Calculated properties

Within DFT (r2SCAN), an extra O atom in amorphous TaB2 (in one cell, at the highest saddle of the easiest endless path, with nearby atoms Ta 1.98, Ta 2.00, Ta 2.04, B 2.07, B 2.10 Å away) (remark: a learned potential made the glass) is found to have a net Bader charge of the oxygen atom of -1.21 e, an estimated oxygen partial volume v_O of 10.7 Å3 and a largest displacement magnitude among host atoms (on B) of 0.97 Å.

Within PBE0-D3(BJ) on r²SCAN+rVV10 geometries, the reaction As-Se + NH3 → As-NH2 + H-Se of one molecule with one As-Se bond in a-As2Se3 (at one 2.42 Å bond picked as typical, with the attacked As bonded to 3 Se, and the leaving Se to 2 As at an angle of 100° to the bond) (remark: the same calculation in r2SCAN+rVV10 missed its lab check on reaction energies; a learned potential made the glass) is found to have a reaction energy relative to the gas-phase molecule and the pristine glass (negative = exothermic) of 1.09 eV.

a vacuum-separated Hf0.5Zr0.5O2 (101) slab containing 5 cation planes and constructed from the tetragonal structure (space group P42/nmc) (indexed on a 3.6 × 3.6 × 5.2 Å cell, Hf and Zr in alternate planes, with 3 NH3 taken up on each face per 45 Å² cell) was studied in r²SCAN+rVV10 (remark: not checked against measurements; it may have no barrier to the lower form; sensitive to the arrangement of H; only metastable), where its size of the vacuum-level shift from one face to the other equals 0.08 eV.

An N atom (in C8H24N4Ta; bonded to 2 C and Ta; one of 4 alike) of the adsorbed product of the step O-H* + Ta(NMe2)5 → O-Ta(NMe2)4* + HNMe2 on TiO2(001) (anatase, hydroxylated, terminal OH at 4.7 nm⁻²) (coverage 0.78 per nm²) was studied in r²SCAN+rVV10 (remark: the real surface's full reconstruction is left out; the product may have lower forms), where its bonded N–C distance equals 1.45 Å, its bonded N–Ta distance equals 1.95 Å and its height above the topmost non-hydrogen atom of the adsorbate-free surface equals 2.5 Å.